Calculated properties

PBEsol predicts that the (010) surface of Pb3Sn2Se2Te3 in Imm2 (9.4 Å film) has a surface energy γ of 0.25 J/m^2.

PBE predicts that a neutral Zr vacancy in trigonal NbZrN2 in P-3m1, No. 164 (32-atom cell) has an electronic density of states near the Fermi level (within about 0.4 eV) of 0.336 states/eV per atom.

PBEsol gives a Zn atom occupying an Y lattice site (site 2 of 2) in rhombohedral Y2InScO6 in R3, No. 146 (25% Zn) a lattice constant a of 5.526 Å, a c-axis lattice parameter of 14.41 Å, an average distance from the dopant site to its 6 nearest neighbors of 2.163 Å and a relative change in mean atomic volume of -2.964 %.

r2SCAN gives a sheet of Ga8Se5S3 a valence band maximum below the vacuum level of 6.19 eV.

SevenNet-l3i5 (machine-learned potential) gives hexagonal ordered SrAl0.75Ga0.25Ge in P-6m2, No. 187 a heat of formation of -0.49 eV/atom.

r²SCAN+D3(BJ) predicts that a 2D sheet of monoclinic ReMoS4 in C2/m, No. 12 (2 layers) has a mean nearest-neighbour (NN) spacing of 2.383 Å, a thickness t measured between outermost atomic centres of 9.378 Å and an average interlayer spacing of 6.147 Å.

WC gives a (10-10) slab of trigonal titanium aluminide (TiAl) in P-3m1, No. 164 (5.1 Å film) an electronic density of states near the Fermi level (within about 0.2 eV) of 1.266 states/eV per atom.

PBE predicts that rhombohedral ordered ZnSn0.5Ge0.5S3 in R3, No. 146 (remark: doubtful: the cell and its end members may not have kept one structure) has a formation energy referenced to the R3c phases of ZnSnS3 and ZnGeS3 of 5.220 meV per atom.

HSEsol predicts that a sheet of alpha-V2O5 in Pmmn (1 layer) has a valence band maximum below the vacuum level of 9.93 eV.

WC gives Pb2BiSb3O6S6 in P1 a calculated band gap of 0.65 eV.

PBE+D3(BJ) predicts that monoclinic WTaSe4 in C2/m, No. 12 has a lattice constant a of 25.94 Å, a b-axis lattice constant of 3.354 Å, a c-axis lattice parameter of 5.814 Å, a mass density of 9.169 g/cm³, a mean nearest-neighbour (NN) spacing of 2.552 Å and an interaxial angle β in the conventional cell of 102.9 degrees. As measured, W0.50Ta0.50Se2 (alloy, CdCl2 type, R-3m) has a density of 8.999 g/cm³ (powder, X-ray density).

r2SCAN predicts that a Tl atom occupying a Cd lattice site (next to 3 S and 1 Te) in monoclinic ordered Cd0.5Mg0.25Zn0.25S0.75Te0.25 in Pm, No. 6 (1 in 8) has a calculated widest gap in the density of states around EF of 0.627 eV and a calculated energy of the lowest unoccupied state relative to the highest occupied state of 0.057 eV.